Computed values

Within PET-OMat-S (machine-learned potential), Ti4Co3IrSb4 (titanium cobalt iridium antimonide) (P-43m) is found to have a volume of 17.8 Å³ per atom. The (100) face of tetragonal ZrO2 (9.0 Å thick) was studied in PW91, where its electron affinity equals 2.05 eV. Experimentally, ZrO2 (phase not stated) has an electron affinity of 2.4 eV. Within r²SCAN, a N atom occupying an O lattice site (NO) (site 2 of 4) in NiO8ICl (R3) (1 in every 24 substituted) is found to have a net spin moment of the cell of 7 μB and a largest spin moment on one atom of 1.664 μB. Within PBEsol, a neutral missing Se atom (VSe) in a sheet of Ga2SeS (32-site supercell) is found to have a height between the outermost atoms of 4.948 Å, a mean outward shift of the defect site's first shell of neighbours of -0.276 Å and a largest shift of a host atom of 0.376 Å. A neutral Mg vacancy (next to 12 Cu, 2 Mg and 2 Pd) in Mg3PdCu8 (P-4m2) (24-atom cell) was studied in PBEsol, where its density of states within about 0.4 eV of the Fermi level equals 0.348 states/eV per atom. Within LDA, the (110) face of rock-salt HfC (8.1 Å thick) is found to have a work function of 4.02 eV. Experimentally, HfC (Fm-3m) has a work function of 3.47 eV (298 K). W2CrMoO12 (tungsten chromium molybdenum oxide) (Cm) was studied in rVV10, where its density equals 5.805 g/cm³, its mean distance to the nearest neighbour equals 1.750 Å, its lattice constant a equals 7.749 Å, its lattice constant b equals 7.346 Å, its lattice constant c equals 7.453 Å and its β of the conventional cell equals 107.4 °. W2S5O (I4/mmm) was studied in LDA, where its bulk modulus equals 131 GPa. Within PBE, a sheet of ZrPt2Se2S4 is found to have a calculated band gap of 1.15 eV. Al8C3Ge3 (Cm) was studied in SCAN, where its density of states within about 0.4 eV of the Fermi level equals 0.155 states/eV per atom. CdZnAlGa3O8 (Cm) was studied in PBE, where its energy of mixing from CdZnGa4O8 and CdZnAl4O8 in the C2/m structure equals 10.31 meV/atom. The (100) surface of BaZnOS (Cmcm) (7.8 Å film) was studied in HSEsol, where its ionization potential equals 5.32 eV. The (010) face of InGa5As6 (indium gallium arsenide) (Cm) (6.1 Å thick) was studied in PBE0@PBE, where its calculated band gap equals 1.42 eV. A neutral missing N atom (VN) in MoN (molybdenum nitride) (P6_3/mmc) (32-atom supercell at -0.8% equibiaxial strain parallel to (0001), Mo-rich growth conditions) was studied in LDA (remark: doubtful: it includes the strain energy of another functional's geometry), where its formation energy equals 0.54 eV. Sc3S2N (Immm) was studied in PBE, where its density equals 3.756 g/cm³, its mean distance to the nearest neighbour equals 2.397 Å, its lattice constant a equals 3.425 Å, its lattice constant b equals 5.021 Å, its lattice constant c equals 10.95 Å and its mean distance from S to its 6 nearest neighbours equals 2.607 Å. Ga3SeS2 (C2/m) was studied in r2SCAN+rVV10, where its calculated smallest direct gap equals 1.781 eV.